Calculated properties

[r2SCAN+rVV10 with HSE06 band edges] Cu2KNbSe4 (Ama2), N on the Se site (NSe), Wyckoff position 4b at (0.25, 0.5, 0.5): E(1+/0) - E_VBM = 0.23 eV, E_CBM - E(1+/0) = 1.99 eV, E(0/1-) - E_VBM = 0.72 eV, E_CBM - E(0/1-) = 1.49 eV
[DFT-HSE06] BaO3Zr (R-3c), Nb on the Zr site (NbZr): E(1+/0) - E_VBM = 3.90 eV, E_CBM - E(1+/0) = 0.80 eV, E(0/1-) - E_VBM = 4.34 eV, E_CBM - E(0/1-) = 0.36 eV, E(1-/2-) - E_VBM = 4.68 eV, E_CBM - E(1-/2-) = 0.02 eV